First-principles data

1. a-InGaZnO4 model prepared by cooling at 270 K/ps, Zn atom (bonded to 4 O; 3.71 Å from the defect) at an O vacancy (charge 0; the missing O was bonded to 1 In and 2 Ga; nearest metals Ga at 1.7 Å, In at 2.0 Å, Ga at 2.1 Å, Ga at 3.0 Å and Zn at 3.3 Å): LAK on r2SCAN geometries (remark: such values missed their lab check; a learned potential made the glass) ⁶⁷Zn NMR quadrupolar coupling parameter C_Q -18.2 MHz